## elementary step SiCl₂N(C(CH₃)(NCH₃))(CH₃)* → SiClN(C(CH₃)(NCH₃))(CH₃)* + Cl* on CsCl-structured RuSi(110) with mixed Ru/Si termination
rev-vdW-DF2 results
transition-state Si–Cl bond length for the bond being broken: 2.77 Å
ν_imag of the transition state (magnitude, slab frozen): 47 1/cm
total net Bader charge of the adsorbed species in the TS geometry: -0.30 e
ZPE(TS) − ZPE(reactant state): -0.02 eV

## *SiClF₂ → *SiF₂ + *Cl on t-MoSi₂(112) (tetragonal phase, Si-terminated)
rev-vdW-DF2 results
remark: the saddle has no imaginary mode on a rigid slab
transition-state Si–Cl bond length for the bond being broken: 2.44 Å
total net Bader charge of the adsorbed species in the TS geometry: -0.57 e
ZPE(TS) − ZPE(reactant state): -0.02 eV

## SiCl₂CH₃* dissociation into SiClCH₃* and Cl* on the Si-terminated C49-TiSi₂(021) surface (a < c < b)
rev-vdW-DF2 results
remark: the saddle is mainly another motion than the bond's breaking
transition-state Si–Cl bond length for the bond being broken: 2.20 Å
ν_imag of the transition state (magnitude, slab frozen): 16 1/cm
total net Bader charge of the adsorbed species in the TS geometry: -0.42 e
ZPE(TS) − ZPE(reactant state): -0.02 eV

## dissociation of cyclo[CH(SiCl₂)CHCHCHCH]* into cyclo[CH(SiCl)CHCHCHCH]* and Cl* on the Si-terminated PtSi(011) surface (axes b < a < c)
rev-vdW-DF2 results
transition-state Si–Cl bond length for the bond being broken: 2.94 Å
ν_imag of the transition state (magnitude, slab frozen): 88 1/cm
total net Bader charge of the adsorbed species in the TS geometry: -1.22 e
ZPE(TS) − ZPE(reactant state): -0.04 eV

## dissociation of adsorbed SiHCl₃ into SiHCl₂* and Cl* on Si-terminated TaSi₂(101̄2)
rev-vdW-DF2 results
remark: a lower path, on which other bonds change too, may exist
transition-state Si–Cl bond length for the bond being broken: 2.25 Å
ν_imag of the transition state (magnitude, slab frozen): 39 1/cm
total net Bader charge of the adsorbed species in the TS geometry: -0.31 e
ZPE(TS) − ZPE(reactant state): -0.04 eV

## SiCl₂* → SiCl* + Cl* step on the Si-terminated IrSi(011) slab (axes b < a < c)
rev-vdW-DF2 results
transition-state Si–Cl bond length for the bond being broken: 3.60 Å
ν_imag of the transition state (magnitude, slab frozen): 126 1/cm
total net Bader charge of the adsorbed species in the TS geometry: 0.22 e
ZPE(TS) − ZPE(reactant state): -0.02 eV

## decomposition of adsorbed SiCl₂N(C(CH₃)(NCH₃))(CH₃) to adsorbed SiClN(C(CH₃)(NCH₃))(CH₃) and adsorbed Cl over the Ni/Si-terminated (111) surface of NiSi
rev-vdW-DF2 results
transition-state Si–Cl bond length for the bond being broken: 2.72 Å
ν_imag of the transition state (magnitude, slab frozen): 90 1/cm
total net Bader charge of the adsorbed species in the TS geometry: -0.63 e
ZPE(TS) − ZPE(reactant state): -0.01 eV

## surface reaction SiClCH₃* → SiCH₃* + Cl* on the Si-terminated MnP-type RhSi(011) surface (axes b < a < c)
rev-vdW-DF2 results
transition-state Si–Cl bond length for the bond being broken: 3.25 Å
ν_imag of the transition state (magnitude, slab frozen): 82 1/cm
total net Bader charge of the adsorbed species in the TS geometry: 0.17 e
ZPE(TS) − ZPE(reactant state): -0.02 eV

## the reaction SiCl2F2* → SiClF2* + Cl* on Si-terminated tetragonal WSi2(112)
rev-vdW-DF2 results
remark: the saddle is mainly another motion than the bond's breaking
transition-state Si–Cl bond length for the bond being broken: 2.20 Å
ν_imag of the transition state (magnitude, slab frozen): 48 1/cm
total net Bader charge of the adsorbed species in the TS geometry: -0.48 e
ZPE(TS) − ZPE(reactant state): -0.03 eV

## dissociation of adsorbed Si₂Cl₆ into SiCl₂SiCl₃* and Cl* on Si-terminated NiSi₂(111)
rev-vdW-DF2 results
transition-state Si–Cl bond length for the bond being broken: 2.16 Å
ν_imag of the transition state (magnitude, slab frozen): 62 1/cm
total net Bader charge of the adsorbed species in the TS geometry: -0.41 e
ZPE(TS) − ZPE(reactant state): -0.03 eV

## elementary step SiCl₃N(CH₃)₂* → SiCl₂N(CH₃)₂* + Cl* on the Si-terminated (210) surface of TiSi (cell with b < c < a)
rev-vdW-DF2 results
transition-state Si–Cl bond length for the bond being broken: 2.11 Å
ν_imag of the transition state (magnitude, slab frozen): 56 1/cm
total net Bader charge of the adsorbed species in the TS geometry: -0.31 e
ZPE(TS) − ZPE(reactant state): 0.01 eV

## decomposition of adsorbed SiClN(C(CH₃)(NCH₃))(CH₃) to adsorbed SiN(C(CH₃)(NCH₃))(CH₃) and adsorbed Cl over the Co/Si-terminated (100) surface of CoSi
rev-vdW-DF2 results
transition-state Si–Cl bond length for the bond being broken: 2.92 Å
ν_imag of the transition state (magnitude, slab frozen): 63 1/cm
total net Bader charge of the adsorbed species in the TS geometry: -0.32 e
ZPE(TS) − ZPE(reactant state): -0.01 eV